crystal  space group  functional  density of states within about 0.4 eV of the Fermi level [states/eV per atom]
Ru3Rh  #221  hybrid DFT (HSE06)  0.725